DFT results

With rev-vdW-DF2//r2SCAN+rVV10, we obtain for the etch step (*Si)(*SiF)SiF2 + HCl(g) → (*Si)SiClF2 + *SiHF (HCl breaking the Si-Si chain bond; once the site has reacted with 1 F2) on F/Si(110) at a coverage of one F on every top-layer Si atom (periodic slab with a lateral area of 1.25 nm²) (remark: r2SCAN+rVV10 missed its lab check on barriers) a ΔE‡ relative to the adsorbed reactants of 1.56 eV, a ΔE‡ measured from the separated reactants of 1.33 eV, a reverse activation energy of 1.60 eV and a largest energy rise from any state to a later one on the reaction profile (overall barrier) of 1.56 eV.
With rev-vdW-DF2//r2SCAN+rVV10, we obtain for the etch step (*O)Si(CH3)3 + HF(g) + MeOH(g) → (*O)SiF(CH3)2 + CH3OH(g) + CH4(g) (HF replacing CH3, with MeOH as the proton's relay) on TMS-capped α-cristobalite SiO<sub>2</sub>(101) (2.4 OTMS/nm², 2.4 OH/nm²) (lateral cell area of 1.63 nm²) (remark: r2SCAN+rVV10 missed its lab check on barriers) an intrinsic barrier from the adsorbed state of 2.19 eV, an energy of the TS referenced to the separated reactants of 0.92 eV and a reverse barrier from the adsorbed products of 3.52 eV.
With HSE06-D3(BJ)//r2SCAN+rVV10, we obtain for the etch step (*Ge)2Ge(OH)2 + H2O(g) + H2O(g) → (*Ge)Ge(OH)3 + *GeH + H2O(g) (H2O breaking the Ge-Ge back bond, with a second H2O as the proton's relay; once the site has reacted with 1 H2O) on H/Ge(111) at a coverage of one H on every top-layer Ge atom (periodic slab with a lateral area of 1.25 nm²) (remark: r2SCAN+rVV10 missed its lab check on barriers) a ΔE‡ relative to the adsorbed reactants of 2.06 eV, a ΔE‡ measured from the separated reactants of 1.10 eV and a reverse barrier from the adsorbed products of 1.10 eV.
With HSE06-D3(BJ)//r2SCAN+rVV10, we obtain for the reaction N-H* + SiH2(NMe2)2 → N-SiH2(NMe2)* + HNMe2 (first ligand exchange) on β-Si3N4(0001) with 6.0 NH2 and 6.0 NH per nm² (1.50 nm² cell) (remark: r2SCAN+rVV10 missed its lab check on barriers; a higher saddle may lie on the way) a barrier height ΔE‡ referenced to the adsorbed reactant state of 1.13 eV, an E(TS) − E(separated reactants) of 0.53 eV, a reverse barrier from the adsorbed products of 1.25 eV and an overall barrier height including desorption, max(E<sub>j</sub> − E<sub>i</sub>) over all states i and later states j of 1.13 eV.
Calculations on the reaction PH3(g) → PH2* + H* (dissociative adsorption; PH2 goes to the Al atom and H to the N atom) at two top atoms that face each other across a trough (bare Al and bare N) on clean (10-10) AlN (periodic cell with a 1.23 nm² cross section) with rev-vdW-DF2//r2SCAN+rVV10 (remark: r2SCAN+rVV10 missed its lab check on barriers) yield a barrier height ΔE‡ referenced to the adsorbed reactant state of 0.30 eV, an E(TS) − E(separated reactants) of -0.78 eV and a reverse activation energy of 0.96 eV.
With rev-vdW-DF2//r2SCAN+rVV10, we obtain for the reaction AlMe3 → AlMe2* + Me* (dissociative adsorption) on bare InP(110) (1.47 nm² cell) (remark: r2SCAN+rVV10 missed its lab check on barriers) a forward reaction barrier from the adsorbed state of 0.41 eV, an apparent barrier referenced to separated reactants of -0.78 eV and a reverse activation energy of 0.32 eV.
With RPBE//r2SCAN+rVV10, we obtain for the etch step CH3Cl(g) → CH3 (on 1 As) + Cl (on 1 Ga) (CH3Cl breaking its C-Cl bond) on bare GaAs(110) (1.35 nm² cell) (remark: not checked against measurements) a ΔE‡ relative to the adsorbed reactants of 0.83 eV, a ΔE‡ measured from the separated reactants of 0.92 eV, a reverse activation energy of 1.62 eV and a largest energy rise from any state to a later one on the reaction profile (overall barrier) of 0.92 eV.
Calculations on the reaction Al(CH3)3(g) + H* → Al(CH3)2* + CH4(g) (exchange with a surface group; the molecule's C atom bonds to the surface group's H atom, and the rest of the molecule stays on the surface) at a surface N atom on H-covered (000-1) surface of InN (θ_H = 0.75 ML, cell area 1.30 nm²) with RPBE//r2SCAN+rVV10 (remark: not checked against measurements) yield a forward reaction barrier from the adsorbed state of 1.36 eV, an apparent barrier referenced to separated reactants of 0.29 eV and a reverse barrier from the adsorbed products of 0.76 eV.
With rev-vdW-DF2//r2SCAN+rVV10, we obtain for the reaction O-H* + Sn(NMe2)4 → O-Sn(NMe2)3* + HNMe2 (first ligand exchange) on β-Ga<sub>2</sub>O<sub>3</sub>(010) with 5.8 terminal (μ1) OH and 5.8 bridging OH per nm² (periodic cell with a 1.37 nm² cross section) (remark: r2SCAN+rVV10 missed its lab check on barriers; a lower path may exist) a barrier height ΔE‡ referenced to the adsorbed reactant state of 0.18 eV, an E(TS) − E(separated reactants) of -1.16 eV and a reverse barrier from the adsorbed products of 0.47 eV.
With HSE06-D3(BJ)//r2SCAN+rVV10, we obtain for the etch step (*Ge)2(*SiH)Ge• + IF5(g) → (*Ge)2(*SiH)GeF + IF4(g) (the dangling bond taking F from IF5) on Si<sub>0.5</sub>Ge<sub>0.5</sub>(100)(2×1) with two H per dimer (one on each atom) (periodic slab with a lateral area of 1.22 nm²) (remark: this method missed its lab check on barriers; a barrierless path may exist; one random arrangement of the alloy; semilocal DFT tends to lower or remove radicals' barriers) a ΔE‡ relative to the adsorbed reactants of 0.26 eV and a ΔE‡ measured from the separated reactants of -0.13 eV.
Calculations on the reaction O-H* + O-AlMeCl* → (O)2AlCl* + CH4 (later ligand exchange; following O-H* + AlMe2Cl → O-AlMeCl* + CH4; the grafted Al is bonded to one O and two OH of the surface) on amorphous Ta<sub>2</sub>O<sub>5</sub> with an areal OH density of 4.7 groups/nm² (1.27 nm² slab cell) with rev-vdW-DF2//r2SCAN+rVV10 (remark: r2SCAN+rVV10 missed its lab check on barriers; one patch of a glass that a learned potential made) yield an activation energy of 0.75 eV and a reverse barrier from the adsorbed products of 1.22 eV.
With HSE06-D3(BJ)//r2SCAN+rVV10, we obtain for the etch step *TiCl2 + HCl(g) → *TiCl2-Cl + H (on 1 O) (HCl splitting its H-Cl bond; once the site has reacted with 2 HCl) on bare anatase TiO2(001) (1.28 nm² cell) (remark: not checked against measurements; the reference surface relaxed to a lower form; the surface is metastable, as it has a lower form) an intrinsic barrier from the adsorbed state of 0.07 eV, an energy of the TS referenced to the separated reactants of -0.22 eV, a reverse activation energy of 0.63 eV and an effective activation energy E<sub>a</sub>,eff (largest uphill climb from any state to a later one) of 0.07 eV.
Calculations on the ligand transfer Cl* + Ga(CH3)3 → CH3* + GaCl(CH3)2, which hands CH3 to a top Hf atom (originally bonded to 4 O and 3 Cl) on chlorine-terminated m-HfO<sub>2</sub>(-111) with a Cl surface density of 9.2 nm⁻² (lateral cell area of 1.31 nm²) with RPBE//r2SCAN+rVV10 (remark: r2SCAN+rVV10 missed its lab check on barriers; a lower path may exist; includes the strain of a crowded layer; the saddle may be that of another motion) yield an intrinsic barrier from the adsorbed state of 1.93 eV, an energy of the TS referenced to the separated reactants of 2.16 eV and a highest overall barrier between any state and a later state, with the desorption step counted of 2.16 eV.
Calculations on the etch step *Ga + *NH + HF(g) + H2O(g) → *Ga-F + *NH-H + H2O(g) (HF splitting its H-F bond over Ga and NH, with H2O as the proton's relay) on GaN(10-10) surface with one NH<sub>2</sub> on every surface Ga atom and one H on every surface N atom (periodic slab with a lateral area of 0.99 nm²) with r2SCAN+rVV10 (remark: not checked against measurements; a lower path may exist) yield a ΔE‡ relative to the adsorbed reactants of 2.47 eV, a ΔE‡ measured from the separated reactants of 0.91 eV and a reverse barrier from the adsorbed products of 0.31 eV.
With HSE06-D3(BJ)//r2SCAN+rVV10, we obtain for the reaction O-Zr(NMe2)3* + H2O → O-Zr(NMe2)2(OH)* + HNMe2 (co-reactant's ligand exchange; following O-H* + Zr(NMe2)4 → O-Zr(NMe2)3* + HNMe2; the grafted Zr is bonded to one O and two OH of the surface) on hydroxylated (0001) slab of hexagonal La<sub>2</sub>O<sub>3</sub> bearing 10.0 OH per square nanometer of surface (1.20 nm² slab cell) (remark: r2SCAN+rVV10 missed its lab check on barriers; a higher saddle may lie on the way; the saddle covers only a later part of the step) an activation energy relative to the initial point of the path of 0.61 eV, an apparent barrier referenced to separated reactants of -0.74 eV and an energetic span δE, max(E<sub>j</sub> − E<sub>i</sub>) with state j after state i, desorption included of 0.73 eV.
With RPBE//r2SCAN+rVV10, we obtain for the ligand transfer F* + AlCl(CH3)2 → Cl* + AlF(CH3)2, which hands Cl to a top Zr atom (originally bonded to 6 F) on amorphous ZrF<sub>4</sub> (lateral cell area of 1.39 nm²) (remark: r2SCAN+rVV10 missed its lab check on barriers; a higher saddle may lie on the way; a lower path may exist; one site of one small amorphous model) an intrinsic barrier from the adsorbed state of 0.21 eV, an energy of the TS referenced to the separated reactants of 0.03 eV and a reverse barrier from the adsorbed products of 0.24 eV.
With HSE06-D3(BJ)//r2SCAN+rVV10, we obtain for the ligand transfer O* + Hacnac → O-H* + acnac* (acnac = 4-iminopent-2-en-2-olate), which hands acnac to a top Al atom (originally bonded to 3 O) on bare a-Al<sub>2</sub>O<sub>3</sub> (lateral cell area of 1.11 nm²) (remark: not checked against measurements; one patch of a glass that a learned potential made) an intrinsic barrier from the adsorbed state of 0.19 eV, an energy of the TS referenced to the separated reactants of -1.97 eV, a reverse activation energy of 0.53 eV and an effective activation energy E<sub>a</sub>,eff (largest uphill climb from any state to a later one) of 0.19 eV.
With RPBE//r2SCAN+rVV10, we obtain for the etch step (*N)(*O)2Si(NH2) + HF(g) + NH3(g) → (*O)2SiF(NH2) + *NH + NH3(g) (HF breaking the Si-N back bond, with NH3 as the proton's relay) on amorphous Si2N2O with 1.7 NH2, 3.4 OH and 3.4 NH per nm² (at the Si that starts bonded to O at 1.63, O at 1.64, N at 1.71 and N at 1.72 Å, whose 1.72 Å bond breaks, 1.18 nm² cell) (remark: r2SCAN+rVV10 missed its lab check on barriers; a higher saddle may lie on the way; a proton is already shared or passed in the adsorbed state; its edge-sharing tetrahedra may be unusually reactive; one patch of a glass that a learned potential made; one site of one small amorphous model; other bonds change too; the surface is metastable, as it has a lower form) a ΔE‡ relative to the adsorbed reactants of 1.41 eV.
With r2SCAN+rVV10, we obtain for the reaction O-H* + Si2Cl6 → O-Si(SiCl3)Cl2* + HCl (first ligand exchange; SiCl3 = trichlorosilyl) on hydroxylated monoclinic ZrO<sub>2</sub>(-111) surface bearing 4.5 bridging OH per nm² (periodic cell with a 1.33 nm² cross section) (remark: this method missed its lab check on barriers; a higher saddle may lie on the way; the saddle covers only part of the step) a barrier height ΔE‡ referenced to the adsorbed reactant state of 1.00 eV, an E(TS) − E(separated reactants) of -1.51 eV and an overall barrier height including desorption, max(E<sub>j</sub> − E<sub>i</sub>) over all states i and later states j of 1.57 eV.